| crystal | symmetry | theory | remark | formation energy [eV per atom] | experiment |
|---|---|---|---|---|---|
| TiTa2Si2 | P4/mbm | MACE-MPA-0 (machine-learned potential) | - | -0.6 | - |
| alpha-ZrSi | - | PBEsol | - | -1.0 | formation enthalpy -37 kcal/mol (FeB type, 298 K) |
| Pt16ZrBi | C2/m | HSE06 | - | -0.3 | - |
| monoclinic Al5 Bi4 In1 P2 | #8 | PBEsol | - | 0.0 | - |
| tetragonal Nb1 Sb1 Ta1 Zr1 | #139 | WC | doubtful: it includes the strain energy of another functional's geometry | -0.2 | - |
| SnC | Imm2 | r2SCAN+rVV10 | doubtful: it relaxed to a cell whose proportions differ from the given one's by over 8% | 1.4 | - |
| tetragonal Eu3 Mg4 Y1 | #123 | SevenNet-l3i5 (machine-learned potential) | - | -0.1 | - |
| orthorhombic Ag1 Cu1 Hf2 K2 Te6 | #38 | rev-vdW-DF2 | - | -0.7 | - |